| Formula | Symmetry | Case | Method | Cd magnetic moment [μB] |
|---|---|---|---|---|
| Ni (nickel) | Fm-3m, No. 225 | cadmium as a solute on the (111) face, (332) vicinal, no reconstruction, step B (close-packed, triangular microfacet), 11.3 Å terraces, Cd_ad on the terrace (fcc hollow), 1 Cd/7.3 Å of step | DFT (PBEsol) | 0.0 |